Relaxed structures from a DFT study of one Ne atom on free-standing monolayer 1H-WSe2 with one Se vacancy in the upper face

They can include metastable forms, forms that only their symmetry keeps from distorting, and reference structures, such as a clean host or a free molecule. Many lattices were held, and may come from another functional. Learned potentials proposed many of the starting structures, and made any amorphous part.

A sheet (1 Ne, 53 Se and 27 W atoms), relaxed in r2SCAN+rVV10:
81
Lattice="14.869 8.5846 0 -14.869 8.5846 0 0 0 17" pbc="T T F"
Se 0 -0.001 5.204
Se -1.663 2.834 5.376
Se 1.663 2.834 5.377
Se -4.959 2.862 5.426
Se 4.96 2.862 5.426
Se -9.912 5.722 5.415
Se -6.608 5.724 5.439
Se -3.306 5.715 5.433
Se 0 5.722 5.415
Se 3.306 5.715 5.433
Se 6.608 5.724 5.438
Se 9.913 5.722 5.414
Se -11.582 8.606 5.377
Se -8.266 8.588 5.433
Se -4.956 8.583 5.446
Se -1.654 8.582 5.439
Se 1.654 8.582 5.439
Se 4.957 8.583 5.446
Se 8.266 8.588 5.432
Se 11.582 8.606 5.376
Se -6.607 11.444 5.439
Se -3.298 11.447 5.432
Se 0 11.441 5.425
Se 3.298 11.446 5.432
Se 6.607 11.444 5.439
Se -1.623 14.31 5.376
Se 1.624 14.31 5.376
W -1.535 0.885 6.972
W 0 3.773 7.037
W -11.6 6.696 7.037
W 11.6 6.696 7.037
W -13.335 9.468 6.973
W 0.001 15.397 6.973
W -6.606 3.812 7.097
W -3.292 3.788 7.078
W 3.293 3.789 7.078
W 6.606 3.813 7.097
W -8.273 6.68 7.091
W -4.953 6.67 7.103
W -1.649 6.662 7.091
W 1.649 6.662 7.091
W 4.953 6.669 7.103
W 8.274 6.68 7.09
W -9.94 9.54 7.079
W -6.616 9.537 7.103
W -3.301 9.544 7.103
W 0 9.54 7.097
W 3.301 9.543 7.102
W 6.616 9.537 7.102
W 9.941 9.54 7.078
W -4.946 12.408 7.09
W -1.636 12.421 7.078
W 1.636 12.421 7.078
W 4.947 12.407 7.09
Se -1.594 2.752 8.689
Se 1.594 2.751 8.689
Se -9.957 5.747 8.731
Se 0 5.67 8.732
Se 9.958 5.748 8.731
Se -11.688 8.587 8.689
Se 11.689 8.587 8.689
Se -1.587 14.412 8.688
Se 1.587 14.411 8.689
Se -4.938 2.85 8.751
Se 4.939 2.85 8.751
Se -6.618 5.723 8.758
Se -3.29 5.692 8.753
Se 3.29 5.692 8.753
Se 6.618 5.723 8.757
Se -8.293 8.586 8.753
Se -4.957 8.584 8.764
Se -1.648 8.575 8.758
Se 1.649 8.575 8.757
Se 4.956 8.584 8.764
Se 8.294 8.586 8.752
Se -6.602 11.453 8.757
Se -3.286 11.472 8.752
Se 0 11.466 8.75
Se 3.286 11.472 8.752
Se 6.603 11.452 8.757
Ne -0.017 1.984 11.796

A sheet (1 Ne, 53 Se and 27 W atoms), relaxed in r2SCAN+rVV10:
81
Lattice="14.869 8.5846 0 -14.869 8.5846 0 0 0 17" pbc="T T F"
Se 0 0 5.772
Se -1.663 2.836 5.944
Se 1.664 2.836 5.944
Se -11.581 8.607 5.944
Se 11.581 8.607 5.944
Se -1.624 14.31 5.944
Se 1.625 14.31 5.944
Se -4.96 2.864 5.995
Se 4.96 2.863 5.995
Se -9.912 5.723 5.985
Se -6.608 5.725 6.009
Se -3.306 5.717 6.002
Se 0 5.724 5.985
Se 3.306 5.716 6.003
Se 6.608 5.725 6.009
Se 9.912 5.722 5.985
Se -8.265 8.589 6.002
Se -4.956 8.585 6.016
Se -1.654 8.584 6.009
Se 1.654 8.584 6.009
Se 4.957 8.584 6.016
Se 8.265 8.589 6.002
Se -6.607 11.445 6.009
Se -3.297 11.448 6.003
Se 0 11.442 5.995
Se 3.298 11.448 6.003
Se 6.607 11.445 6.009
W -1.535 0.886 7.539
W 1.535 0.886 7.539
W 0.001 15.397 7.539
W -3.292 3.789 7.647
W 0 3.774 7.605
W 3.293 3.789 7.647
W -11.6 6.697 7.606
W 11.601 6.697 7.606
W -9.941 9.541 7.647
W 9.942 9.541 7.647
W -1.635 12.423 7.647
W 1.635 12.423 7.648
W -6.606 3.814 7.667
W 6.606 3.814 7.667
W -8.273 6.681 7.661
W -4.953 6.671 7.673
W -1.649 6.664 7.661
W 1.649 6.664 7.661
W 4.953 6.671 7.673
W 8.274 6.681 7.661
W -6.615 9.538 7.673
W -3.3 9.545 7.673
W 0 9.541 7.668
W 3.301 9.545 7.673
W 6.616 9.538 7.673
W -4.946 12.409 7.661
W 4.947 12.409 7.661
Se -1.593 2.752 9.257
Se 1.593 2.751 9.257
Se -4.938 2.851 9.32
Se 4.938 2.851 9.32
Se -9.958 5.749 9.301
Se -6.618 5.724 9.328
Se -3.29 5.692 9.322
Se 0 5.67 9.301
Se 3.29 5.693 9.322
Se 6.618 5.724 9.328
Se 9.959 5.749 9.301
Se -11.689 8.588 9.257
Se -8.294 8.587 9.322
Se -4.956 8.585 9.334
Se -1.648 8.575 9.328
Se 1.649 8.575 9.328
Se 4.957 8.585 9.334
Se 8.294 8.587 9.322
Se 11.69 8.589 9.257
Se -6.602 11.454 9.328
Se -3.285 11.474 9.323
Se 0 11.467 9.32
Se 3.285 11.474 9.323
Se 6.603 11.454 9.328
Se -1.586 14.414 9.257
Se 1.587 14.414 9.257
Ne -0.004 0.031 11.228

A sheet (1 Ne, 53 Se and 27 W atoms), relaxed in r2SCAN+rVV10:
81
Lattice="14.869 8.5846 0 -14.869 8.5846 0 0 0 17" pbc="T T F"
Se 1.705 2.895 6.015
Se -1.54 3.051 6.007
Se -3.27 5.893 5.973
Se 11.457 8.393 6.007
Se 8.131 8.47 5.973
Se -1.655 14.245 6.015
Se -4.764 2.751 6.128
Se -9.914 5.724 6.087
Se -6.561 5.678 6.064
Se 3.323 5.724 6.069
Se 6.576 5.659 6.058
Se 0.05 5.816 6.052
Se -8.251 8.547 6.057
Se -11.596 8.608 6.06
Se -4.956 8.603 6.07
Se -1.613 8.645 6.059
Se 1.683 8.615 6.057
Se 4.941 8.575 6.07
Se -9.899 11.403 6.082
Se -6.619 11.404 6.058
Se -3.296 11.43 6.069
Se 6.671 11.427 6.064
Se 0.044 11.456 6.082
Se 3.342 11.457 6.057
Se -5.012 14.218 6.053
Se 1.616 14.324 6.06
Se -0.507 0.293 7.484
W 1.736 1.09 7.732
W -2.772 1.6 7.666
W -6.519 3.764 7.713
W 3.321 3.81 7.733
W 0.158 3.923 7.714
W -3.157 4.139 7.705
W 8.204 6.62 7.724
W -11.607 6.702 7.727
W -8.22 6.651 7.724
W -4.924 6.693 7.722
W 1.685 6.726 7.731
W 4.962 6.659 7.731
W -1.631 6.755 7.724
W 9.707 9.249 7.705
W -9.894 9.486 7.736
W -6.621 9.518 7.731
W -3.285 9.543 7.731
W 6.611 9.503 7.722
W 0.041 9.557 7.734
W 3.315 9.56 7.731
W -4.982 12.347 7.731
W -8.256 12.355 7.734
W -1.639 12.389 7.733
W 1.707 12.41 7.736
W 4.999 12.377 7.724
W -3.318 15.071 7.714
W -0.076 15.121 7.732
Se -4.757 2.747 9.272
Se 1.691 2.897 9.438
Se -1.542 2.985 9.368
Se -9.911 5.722 9.361
Se -6.557 5.669 9.375
Se 3.323 5.726 9.394
Se 6.582 5.666 9.401
Se 0.041 5.8 9.396
Se 11.513 8.428 9.369
Se -8.247 8.539 9.403
Se -11.594 8.594 9.403
Se -4.955 8.593 9.387
Se -1.616 8.636 9.401
Se 1.684 8.612 9.408
Se 4.95 8.579 9.387
Se -9.899 11.405 9.388
Se -6.616 11.405 9.408
Se -3.298 11.429 9.394
Se 6.682 11.429 9.375
Se 0.042 11.455 9.388
Se 3.351 11.457 9.403
Se -5.002 14.234 9.396
Se -1.663 14.256 9.438
Se 1.63 14.328 9.403
Se -3.268 5.871 9.463
Se 8.151 8.48 9.463
Ne -0.225 0.14 11.027

A sheet (1 Ne, 53 Se and 27 W atoms), relaxed in r2SCAN+rVV10:
81
Lattice="14.869 8.5846 0 -14.869 8.5846 0 0 0 17" pbc="T T F"
Ne -2.037 1.243 5.272
Se -0.002 0.001 8.165
Se -1.665 2.838 8.341
Se 1.661 2.836 8.341
Se -11.584 8.608 8.34
Se 11.58 8.607 8.339
Se -1.626 14.311 8.339
Se 1.622 14.312 8.339
Se -4.961 2.865 8.388
Se 4.958 2.864 8.389
Se -9.914 5.723 8.378
Se -6.61 5.726 8.403
Se -3.308 5.717 8.397
Se -0.002 5.724 8.379
Se 3.304 5.717 8.397
Se 6.606 5.725 8.403
Se 9.91 5.723 8.378
Se -8.268 8.59 8.396
Se -4.959 8.585 8.41
Se -1.656 8.584 8.403
Se 1.652 8.584 8.403
Se 4.954 8.585 8.41
Se 8.263 8.59 8.395
Se -6.609 11.445 8.403
Se -3.3 11.448 8.396
Se -0.002 11.442 8.389
Se 3.295 11.448 8.396
Se 6.605 11.446 8.402
W -1.536 0.886 9.934
W 1.531 0.886 9.936
W -0.002 15.399 9.935
W -3.295 3.791 10.042
W -0.002 3.776 10.002
W 3.291 3.79 10.042
W -11.602 6.698 10
W 11.598 6.697 10
W -9.943 9.542 10.042
W 9.939 9.542 10.04
W -1.638 12.423 10.041
W 1.634 12.423 10.041
W -6.608 3.814 10.061
W 6.604 3.814 10.061
W -8.276 6.681 10.055
W -4.955 6.671 10.067
W -1.651 6.664 10.056
W 1.647 6.664 10.056
W 4.95 6.671 10.067
W 8.271 6.681 10.054
W -6.618 9.539 10.067
W -3.303 9.545 10.067
W -0.002 9.542 10.061
W 3.299 9.545 10.067
W 6.614 9.539 10.066
W -4.949 12.409 10.055
W 4.944 12.409 10.054
Se -1.596 2.753 11.652
Se 1.592 2.753 11.652
Se -4.94 2.851 11.714
Se 4.936 2.851 11.715
Se -9.96 5.749 11.695
Se -6.62 5.724 11.722
Se -3.292 5.694 11.718
Se -0.002 5.672 11.696
Se 3.288 5.694 11.717
Se 6.616 5.725 11.722
Se 9.956 5.75 11.695
Se -11.69 8.589 11.652
Se -8.296 8.588 11.717
Se -4.959 8.585 11.728
Se -1.651 8.576 11.722
Se 1.646 8.577 11.722
Se 4.955 8.585 11.727
Se 8.292 8.588 11.715
Se 11.686 8.589 11.651
Se -6.605 11.454 11.722
Se -3.288 11.474 11.717
Se -0.002 11.468 11.714
Se 3.283 11.474 11.716
Se 6.601 11.454 11.721
Se -1.589 14.413 11.651
Se 1.585 14.413 11.651
